Q: What does PBEsol on HSE06 geometries give for the Al–N complex (Al_{Zr}–N_{O}) in monoclinic ZrO₂ (charge +1, spin 1/2, on the O site with 3 Zr at a mean 2.09 Å, about C1 symmetry, nucleus: Zr with 7 O at 2.01 to 2.36 Å, 3.28 Å from the atom with the most spin) (remark: this charge is never the stable one; the isotropic part is numerically unsure by about 3 MHz; the isotropic part lacks core polarization)?
A: The isotropic component of the ⁹¹Zr hyperfine tensor is -9.57 MHz.

Task: estimate the DD-r2SCAN result for the Al–Pt complex (Al_{Si}–Pt_{Si}) in diamond cubic Si (ground-state structure at each charge state q).
Answer: lowest principal elastic dipole moment at charge 0 (positive sign: defect expands the lattice) -2.1 eV, second-largest principal component of the elastic dipole tensor for charge state 0 (positive if the defect expands the lattice) -0.1 eV and P1 in the 0 charge state (elastic dipole principal values ordered P1 ≥ P2 ≥ P3, positive for dilatation of the crystal) 8.1 eV